Sr2ScPd7P3 in I-4m2 by DFT-r2SCAN -> phonon energy at which the cumulative resistivity at 77 K reaches 50% of its total 12 meV